Calculated properties

BaSnSb2S6 [P21/c] was studied in r2SCAN+rVV10, where its net magnetization equals 0.00 μ_B/atom.
Within r²SCAN, K2Nb5O9 [P4/mmm] is found to have a volume per atom of 12.9 Å³/atom.
Within PBEsol, a (211)-oriented Ga$_{4}$Cr$_{2}$Lu surface [I4/mmm] is found to have an E$_{surf}$ of 1.61 J/m^2.
Within r²SCAN, ZnSiN2 [R-3m] is found to have a compression modulus of 260 GPa.
MoS4 [P1] was studied in r2SCAN+rVV10, where its compression modulus equals 25 GPa.
Within r²SCAN, In$_{2}$FeMnO$_{6}$ [Pc] is found to have an energy by which the lowest altermagnetic ordering is favored over its best non-AM competitor of -4.8 meV per magnetic atom.
VMg$_{5}$O$_{6}$ [C2/m] was studied in r²SCAN, where its G equals 129 GPa and its Young modulus equals 308 GPa.
BiSn$_{2}$Nb [P4/nmm] was studied in r2SCAN+rVV10, where its net magnetization equals 0.00 μ_B/atom.
YCu2 [P6/mmm] was studied in r²SCAN, where its ΔE$_{f}$ equals -0.24 eV/atom.
FeOsO4 [P2/c] was studied in r²SCAN, where its theoretical density equals 7.23 g/cm³, its signed distance to the hull of all other phases (positive above) equals 96 meV per atom and its cohesive energy E$_{c}$ equals 5.30 eV/atom.
Within optB86b-vdW, Cu$_{2}$GeSb$_{2}$S$_{6}$ [Cc] (nonmagnetic calculation) is found to have a theoretical density of 4.07 g/cm³.
Mo$_{2}$La$_{5}$O$_{12}$ [C2] was studied in r2SCAN+U, where its theoretical density equals 6.07 g/cm³ and its signed distance to the hull of all other phases (positive above) equals -3 meV per atom.